DFT results

| formula | symmetry | system | theory | remark | theoretical slab band gap including surface states [eV] |
|---|---|---|---|---|---|
| Si | Fd-3m | cleavage through a sheet of interstitial H in the (111) plane, 3.9 H per nm² or 1 per 2 primitive cells of the plane, neutral cell, cut between atomic planes 2.36 Å apart, with H on the relaxed surface after cleaving | r2SCAN meta-GGA | may depend on the slab's thickness; on a k-mesh that may miss the band edges | 0.36 |